We ran RPBE on Mo diffusion along the coincidence interface of Rh(111) with Ti-terminated TiN(111) (matched at 16:13 surface cells, rotated by 13.9°, TiN strained by -0.4% and -0.4%) (remark: the same calculation in r2SCAN missed its lab check; an idealized interface) and found that its energy of the substitutional Mo above the most stable state of Mo there is 0.00 eV.
When molybdenum volume diffusion in crystalline fcc iridium is calculated with r2SCAN (remark: this method missed its lab check), the energy of the substitutional Mo above the most stable state of Mo there is 0.00 eV and the energy of the pair of substitutional Mo and a vacancy on Ir sites above the most stable state of Mo there is 1.59 eV.